Calculated properties

Compound & Symmetry & Functional & Result \\
\hline
Tl$_{2}$SrSiO$_{4}$ & Pmn2$_{1}$ & r²SCAN+rVV10 shifted to the HSE06 gap & computed offset of the absorption onset above the band gap 0.92 eV; direct absorption onset at α = 10 μm⁻¹ 3.62 eV; direct absorption coefficient at 589 nm 0.24 per μm; ideal solar cell efficiency η (thickness L = 0.5 μm, direct absorption) 8.8 % \\
Ta$_{2}$Cr$_{4}$Al$_{3}$C$_{3}$ & C2/c & DFT (r2SCAN) & 5d orbital population per Ta atom (occupied states) 3.8; Ta 5d-band center vs. E$_{F}$ (occupied states) -3.45 eV; 3d orbital population per Cr atom (occupied states) 5.1; Cr 3d-band center vs. E$_{F}$ (occupied states) -2.69 eV; 3p orbital population per Al atom (occupied states) 2.4; Al 3p-band center vs. E$_{F}$ (occupied states) -3.94 eV \\
KAuF$_{5}$ & P-1 & hybrid DFT (HSE06) & computed smallest direct gap 3.44 eV; computed E$_{g}$ (with SOC) 3.15 eV; computed smallest direct gap including spin–orbit coupling (SOC) 3.18 eV \\
Ba3AuIn & Fmmm & DFT (r2SCAN) & CIELAB lightness L* 77; redness (a*) -3; CIE 1976 b* coordinate 8; CIELAB chroma C* 9 \\
C$_{10}$H$_{12}$CuN$_{2}$O$_{8}$S$_{2}$ & P2$_{1}$/c & r²SCAN+rVV10 shifted to the HSE06 gap & refractive index n at 3° from [100] (λ = 589 nm) 1.61; refractive index n along [010] at λ = 589 nm 1.67; refractive index (589 nm, nearly ⊥ ab plane) 1.78 \\
SrIr12B6 & R-3m & DFT (r2SCAN) & PDOS(E$_{F}$) of strontium 4d orbitals per eV per atom of Sr 0.19; PDOS(E$_{F}$) of iridium 5d orbitals per eV per atom of Ir 0.93; PDOS(E$_{F}$) of boron 2p orbitals per eV per atom of B 0.10 \\
KLi$_{2}$SiF$_{8}$ & P-1 & DFT (r2SCAN) & hole mass m$_{h}$ at 4 degrees from [110] 3.9 m_0; hole mass m$_{h}$ at 4 degrees from [1−10] 12 m_0 \\
CaNbO2N & P21/c & DFT (r2SCAN) & energy above the hull (EAH) 62 meV atom⁻¹; E$_{coh}$ 6.28 eV/atom; density ρ 4.86 g cm⁻³ \\
Fr3Ca2I2Cl5 & I4/mmm & r²SCAN+rVV10 & m$_{e}$* 0.34 m_0 \\
PdAl$_{4}$Si & R-3m & DFT (r2SCAN) & average net Bader charge per Pd atom -3.85 e; average net Bader charge per Al atom 1.65 e; average net Bader charge per Si atom -2.74 e \\
Ca$_{3}$PbS$_{4}$ & Pmmm & DFT (r2SCAN) & energy above the hull (EAH) 17 meV atom⁻¹; E$_{coh}$ 4.61 eV/atom; density ρ 3.92 g cm⁻³; E$_{form}$ (SOC) -1.963 eV/atom \\
Cu3RhF8 & P1 & r²SCAN+U & electric field gradient V$_{zz}$ at Rh -3.18 ×10²¹ V/m²; EFG asymmetry (Rh) 0.79 \\